Simulation summary

Formula, Symmetry, Functional, Result
BaTi4Se8, #166, r2SCAN+rVV10, shear modulus of elasticity 22.3 GPa; modulus of elasticity in tension 55.6 GPa; Poisson's ratio ν 0.25; D_calc 4.54 g/cm³; inverse volume compressibility 34.9 GPa; Ranganathan–Ostoja-Starzewski anisotropy index 1.7
CsFeMo2O8, #147, r2SCAN+U, shear modulus of elasticity 16.5 GPa; modulus of elasticity in tension 36.2 GPa; Poisson's ratio ν 0.10; D_calc 3.83 g/cm³; inverse volume compressibility 14.9 GPa; Ranganathan–Ostoja-Starzewski anisotropy index 2.1
C2H3KS3, #14, r2SCAN+rVV10, stiffness coefficient c46 0.0 GPa
Na2PdSeS, #36, r2SCAN meta-GGA, enthalpy of formation -0.97 eV/atom
Li2Se2O7, #62, r2SCAN meta-GGA, "bandgap (r2SCAN, SOC not included) 3.94 eV"
V2Ir3Pt3, #187, r2SCAN meta-GGA, volume 14.2 A^3/atom
Ni3Cu, #166, r2SCAN meta-GGA, volume-normalized absorption cross section of a small nanosphere in water (400–700 nm) 15 μm²/μm³; volume-normalized absorption cross section of a small nanosphere in water (700–1350 nm) 3.9 μm²/μm³
Sn3P4, #166, r2SCAN+rVV10, unscreened Drude plasma energy 2.48 eV; minimum Drude plasma frequency over polarization directions 2.42 eV; first (lowest) plasmon energy 16.21 eV; solar absorptivity of the opaque material 54 %; visible light transmittance of a 10 nm film 24 %; bandwidth of hyperbolic dispersion 0.00 eV